Computed values

[PET-OMat-S (machine-learned potential)] MnZn [Pm-3m], Mn_{Zn}⁰, supercell of 32 atoms, under manganese-rich conditions: energy of formation = 0.53 eV
[PBE] In₄GaSb₂As₃ [Cm] (remark: doubtful: it includes the strain energy of another functional's geometry): excess enthalpy over a mechanical mixture of Imm2 In₄GaSb₅ and Imm2 In₄GaAs₅ = 9.492 meV per atom
[MACE-MPA-0 (machine-learned potential)] Mn₃Zn₂Al [P4/mmm]: lowest optical phonon frequency at Γ (imaginary shown as negative) = 111.8 cm⁻¹
[r2SCAN] AlB5N6 [P-62m] (remark: doubtful: it includes the strain energy of another functional's geometry): formation energy from the elements = -1.17 eV/atom
[PBE] NiAl3 [R-3m], (11-20) surface, 4.3 Å film: average nearest-neighbor distance ⟨d_NN⟩ = 2.520 Å, film thickness measured between the outermost atomic centers = 2.925 Å, shortest interatomic distance d_min = 2.389 Å
[MACE-MPA-0 (machine-learned potential)] Sn₂PbS₂Se [Cmcm]: highest Γ-point phonon frequency of the simulation cell = 181.2 cm⁻¹
[rev-vdW-DF2] PbBrI [P3m1]: formation energy from the elements = -1.04 eV/atom
[PBE] orthorhombic tungsten monophosphide, (100)-oriented surface, 14.2 Å thick film: mean density of states in a window of roughly ±0.2 eV centred on E_F = 0.495 states/eV per atom
[GLLB-SC] Ga₅P₄As [Cm]: average electron effective mass = 0.33 m₀
[MEAM (force field)] CoFe [Imma], (001)-oriented surface, 11.9 Å thick film: surface energy γ = 2.45 J m⁻²
[r2SCAN] Fe₉Co₇ [Pm-3m], Mn_{Fe} (next to 8 Fe), with 11.1% manganese: mean density of states in a window of roughly ±0.4 eV centred on E_F = 0.391 states/eV per atom, spin polarisation near the Fermi level = -30.85 %, net spin magnetisation per cell = 38.86 μB, maximum local spin moment = 3.153 μB
[r2SCAN] Mo4S5Te2Se [Pm] (remark: doubtful: it includes the strain energy of another functional's geometry): excess enthalpy over a mechanical mixture of Pm Mo₄S₅Se₃ and Pm Mo₄S₅Te₃ = -7.503 meV per atom
[SevenNet-l3i5 (machine-learned potential)] Pt₅InAs [P4/mmm], In_{As}⁰, vs. pure elements, 28 atoms/cell: energy of formation = 0.88 eV
[PBEsol] GeCrTe3, neutral Cr vacancy in a sheet, 30-atom cell, from the pure elements: energy of formation = 1.86 eV
[PBEsol] RuIr [P-6m2], (11-20) surface, 8.1 Å film: surface energy γ = 3.70 J m⁻²
[revPBE] CuPt-type Ga₂AsSb, (11-20)-oriented surface, 4.2 Å thick film (remark: doubtful: it includes the strain energy of another functional's geometry): surface energy γ = 0.30 J m⁻²
[HSE06@PBE] β-trisilicon tetranitride, Ge_{Si}, substituted fraction x = 1/12: calculated largest spacing between adjacent energy levels near the Fermi level = 5.479 eV, calculated HOMO-LUMO energy gap ΔE_HL = 5.479 eV [measured: undoped Si3N4 (amorphous): band gap = 5.0 eV (approximate value)]
[rev-vdW-DF2] Rb₂PdAgF₆ [I4/mmm], V_{Rb}⁰, vs. pure elements, 30 atoms/cell (remark: doubtful: it includes the strain energy of another functional's geometry): energy of formation = 4.15 eV
[PBEsol] MgCd₂Hg₃O₆ [Cm]: average volume per atom = 16.0 Å3/atom
[PBE] InScAl₂O₆ [P2₁/c], (010)-oriented surface, 10.3 Å thick film: surface energy γ = 0.77 J m⁻²
[PBEsol] CaNi₂P₂ [I4/mmm], (100)-oriented surface, 7.7 Å thick film: vacuum work function = 3.94 eV
[LDA] In₃GaSe₄ [Pm], 2D sheet, number of layers: 2: calculated lowest direct bandgap = 0.956 eV
[PBE] TaNbN [P31m]: unit-cell parameter a = 5.313 Å, unit-cell parameter c = 4.975 Å
[PBEsol] Ta₂AsP [Imm2], (010)-oriented surface, 10.2 Å thick film: surface energy γ = 2.83 J m⁻²
[PBE] CdZn₂S₂Se [Imm2]: average volume per atom = 23.0 Å3/atom
[LDA] nickel orthogermanate [Fd-3m] (remark: doubtful): average volume per atom = 9.5 Å3/atom
[MS2] WMoB₄ [R3m]: mean density of states in a window of roughly ±0.4 eV centred on E_F = 0.280 states/eV per atom
[r2SCAN] Al₃InSb₂As₂ [Cmm2]: average electron effective mass = 0.13 m₀
[r2SCAN] orthorhombic zinc silicon nitride [Pna2₁], (100)-oriented surface, 13.1 Å thick film: surface energy γ = 2.16 J m⁻²
[r2SCAN+rVV10] 1T-stannic selenide [P-3m1], 2D sheet, number of layers: 4: valence band maximum below the vacuum level = 6.30 eV
[PBE] Mg₄SiGe [R-3m], (11-20)-oriented surface, 11.2 Å thick film (remark: doubtful: it includes the strain energy of another functional's geometry): surface energy γ = 0.81 J m⁻²
[r2SCAN] CsCdF3 [R-3m], Ba substituting for Cs, under +3% of biaxial strain in the (111) plane (on the ordered crystal's own axes), 1 in 8 (remark: doubtful: it includes the strain energy of another functional's geometry): ΔE_sub = -1.21 eV